DFT results

Q: What does PET-OMat-S (machine-learned potential) give for a (100)-oriented surface of Mg4AgCu in I422 (6.5 Å film)?
A: The surface energy γ is 0.9 J m⁻².

Task: estimate the DFT-PBEsol result for a (100)-oriented surface of AuSnBi2 in Pmmn (5.9 Å film).
Answer: surface energy γ 0.5 J m⁻²

Task: estimate the EAM (force field) result for a (101)-oriented surface of MoCo8 in I4/mmm (12.7 Å film).
Answer: surface energy γ 2.2 J m⁻²

Q: What does r2SCAN+SOC give for the (100) surface of La2Pd4P3 in I-4m2 (6.2 Å film) (remark: doubtful: it includes the strain energy of another functional's geometry)?
A: The surface energy γ is 1.4 J m⁻².

Q: What does r2SCAN+SOC give for a (110)-oriented surface of WRu2Ga in P4/mmm (8.4 Å film)?
A: The surface energy γ is 2.4 J m⁻².

Task: estimate the hybrid DFT (HSE06) result for a (010)-oriented surface of α-RhBi2 (10.2 Å film) (remark: doubtful: it includes the strain energy of another functional's geometry).
Answer: surface energy γ 0.8 J m⁻²

Task: estimate the DFT-PBEsol result for a (10-10)-oriented surface of Ca2CuAl3 in P63/mmc (14.5 Å film).
Answer: surface energy γ 0.9 J m⁻²

Task: estimate the r2SCAN+SOC result for a (101)-oriented surface of Ba5Ca in P4/mmm (13.7 Å film) (remark: doubtful: it includes the strain energy of another functional's geometry).
Answer: surface energy γ 0.4 J m⁻²